{"compound": "clean (-111) surface of monoclinic HfO2", "system": "ordered monolayer of the sulfonic acid C12H26O3S (R-SO3H → RSO3* + H*, R = dodecyl, H* on a surface anion), 2-molecule cell, 4.58 molecules/nm²", "method": "rev-vdW-DF2", "N_gauche in the tails [per cell]": 0, "average number of bonds formed with the substrate [per molecule]": 1.5, "average O–Hf bond length (molecule–surface) [Å]": 2.18}
{"compound": "bare α-Al2O3(0001)", "system": "ordered monolayer of the thiol C11H22S (R-SH → RS* + H*, R = undec-10-enyl, H* on a surface anion), 3.41 molecules per nm², 2 per cell", "method": "rev-vdW-DF2", "N_gauche in the tails [per cell]": 0, "average number of bonds formed with the substrate [per molecule]": 1, "average S–Al bond length (molecule–surface) [Å]": 2.21}
{"compound": "pristine (111) face of Cu2O", "system": "ordered monolayer of the amine C4H11N (R-NH2 → RNH2*, R = butyl), 1-molecule cell, 3.23 molecules/nm²", "method": "rev-vdW-DF2", "remark": "a non-stoichiometric surface may be more stable; includes a rearrangement of the surface", "N_gauche in the tails [per cell]": 0, "average number of bonds formed with the substrate [per molecule]": 1, "distance from the adsorbed molecule's N to the surface Cu it is bonded to [Å]": 1.94}
{"compound": "Pt(111) (clean surface)", "system": "ordered monolayer of the thiol C8H18S (R-SH → RS* + ½ H2, R = octyl), 1-molecule cell, 3.75 molecules/nm²", "method": "rev-vdW-DF2", "N_gauche in the tails [per cell]": 0, "average number of bonds formed with the substrate [per molecule]": 3, "average S–Pt bond length (molecule–surface) [Å]": 2.51}
{"compound": "Au(111) (clean surface)", "system": "ordered monolayer of the carboxylic acid C13H26O2 (R-COOH → RCOO* + ½ H2, R = dodecyl), 2-molecule cell, 5.49 molecules/nm²", "method": "rev-vdW-DF2", "remark": "without the herringbone reconstruction", "N_gauche in the tails [per cell]": 0, "average number of bonds formed with the substrate [per molecule]": 2, "average O–Au bond length (molecule–surface) [Å]": 2.23}
{"compound": "Cu(111) (clean surface)", "system": "ordered monolayer of the thiol C11H24OS (R-SH → RS* + ½ H2, R = 11-hydroxyundecyl), 1-molecule cell, 4.55 molecules/nm²", "method": "rev-vdW-DF2", "remark": "without the metal adatoms that real thiolates bind", "N_gauche in the tails [per cell]": 0, "average number of bonds formed with the substrate [per molecule]": 2, "average S–Cu bond length (molecule–surface) [Å]": 2.29}
{"compound": "bare W(110)", "system": "ordered monolayer of the amine C12H27N (R-NH2 → RNH2*, R = dodecyl), 3.54 molecules per nm², 1 per cell", "method": "rev-vdW-DF2", "N_gauche in the tails [per cell]": 0, "average number of bonds formed with the substrate [per molecule]": 1, "distance from the adsorbed molecule's N to the surface W it is bonded to [Å]": 2.31}
{"compound": "Ru(0001) (clean surface)", "system": "ordered monolayer of the phosphonic acid C4H11O3P (R-PO(OH)2 → RPO3H* + ½ H2, R = butyl), 1-molecule cell, 3.97 molecules/nm²", "method": "rev-vdW-DF2", "N_gauche in the tails [per cell]": 0, "average number of bonds formed with the substrate [per molecule]": 3, "average O–Ru bond length (molecule–surface) [Å]": 2.25}
{"compound": "Ta(110) (clean surface)", "system": "ordered monolayer of the phosphonic acid C10H6F17O3P (R-PO(OH)2 → RPO3H* + ½ H2, R = 1H,1H,2H,2H-perfluorodecyl), 1-molecule cell, 3.26 molecules/nm²", "method": "rev-vdW-DF2", "N_gauche in the tails [per cell]": 0, "average number of bonds formed with the substrate [per molecule]": 3, "average O–Ta bond length (molecule–surface) [Å]": 2.23}
{"compound": "clean (-111) surface of monoclinic ZrO2", "system": "ordered monolayer of the alcohol C12H26O (R-OH → RO* + H*, R = dodecyl, H* on a surface anion), 2-molecule cell, 4.51 molecules/nm²", "method": "rev-vdW-DF2", "remark": "protons moved, so the layer isn't quite the equation's product", "N_gauche in the tails [per cell]": 0, "average number of bonds formed with the substrate [per molecule]": 1, "average O–Zr bond length (molecule–surface) [Å]": 2.20}
{"compound": "β-Si3N4(0001) terminated with 6.0 OH nm⁻² and 6.0 NH nm⁻²", "system": "ordered monolayer of the silanetriol C18H40O3Si (O-H* + R-Si(OH)3 → O-Si(OH)2R* + H2O, R = octadecyl), 2-molecule cell, 4 molecules/nm²", "method": "rev-vdW-DF2", "remark": "the silanes aren't cross-linked", "N_gauche in the tails [per cell]": 0, "average number of bonds formed with the substrate [per molecule]": 1, "average Si–O bond length (molecule–surface) [Å]": 1.64}
{"compound": "Si(111):H (1 H per topmost Si)", "system": "ordered monolayer of the alkene C20H40 (Si-H* + R-CH=CH2 → Si-CH2CH2R*, R = octadecyl), 2-molecule cell, 3.13 molecules/nm²", "method": "rev-vdW-DF2", "N_gauche in the tails [per cell]": 0, "average number of bonds formed with the substrate [per molecule]": 1, "average C–Si bond length (molecule–surface) [Å]": 1.92}
{"compound": "Mo(110) (clean surface)", "system": "ordered monolayer of the sulfonic acid C8H18O3S (R-SO3H → RSO3* + ½ H2, R = octyl), 2-molecule cell, 4.09 molecules/nm²", "method": "rev-vdW-DF2", "N_gauche in the tails [per cell]": 0, "average number of bonds formed with the substrate [per molecule]": 3, "average O–Mo bond length (molecule–surface) [Å]": 2.25}
{"compound": "(2×1) phase of H on Ge(100) with all dimers doubly occupied (one H per dimer atom)", "system": "ordered monolayer of the alkyne C14H26 (Ge-H* + R-C≡CH → Ge-CH=CHR*, R = dodecyl), 1-molecule cell, 3.13 molecules/nm²", "method": "rev-vdW-DF2", "N_gauche in the tails [per cell]": 0, "average number of bonds formed with the substrate [per molecule]": 1, "distance from the adsorbed molecule's C to the surface Ge it is bonded to [Å]": 1.96}
{"compound": "clean (001) surface of monoclinic WO3", "system": "ordered monolayer of the phosphonic acid C12H27O3P (R-PO(OH)2 → RPO3H* + H*, R = dodecyl, H* on a surface anion), 1-molecule cell, 1.84 molecules/nm²", "method": "rev-vdW-DF2", "remark": "protons moved, so the layer isn't quite the equation's product", "N_gauche in the tails [per cell]": 0, "average number of bonds formed with the substrate [per molecule]": 1, "distance from the adsorbed molecule's O to the surface W it is bonded to [Å]": 2.12}
{"compound": "Rh(111) (clean surface)", "system": "ordered monolayer of the phosphonic acid C12H27O3P (R-PO(OH)2 → RPO3H* + ½ H2, R = dodecyl), 1-molecule cell, 4.02 molecules/nm²", "method": "rev-vdW-DF2", "N_gauche in the tails [per cell]": 0, "average number of bonds formed with the substrate [per molecule]": 2, "average O–Rh bond length (molecule–surface) [Å]": 2.13}